Calculated properties

Calculations on ZnPt3Ca2Si4 (P-4m2) with PBEsol + spin-orbit coupling yield a temperature coefficient of resistivity at 300 K of 0.37 % per K, a resistivity ρ at T = 77 K of 4.5 μΩ·cm, an electrical resistivity ρ at 300 K of a 8 nm wire oriented along the most favourable of the three axes of 33 μΩ·cm, a current-weighted carrier mean free path ℓ (300 K) of 5.4 nm, a τ_Drude (300 K) of 7.8 fs and a Wiedemann–Franz electronic thermal conductivity at 300 K of 28 W m-1 K-1.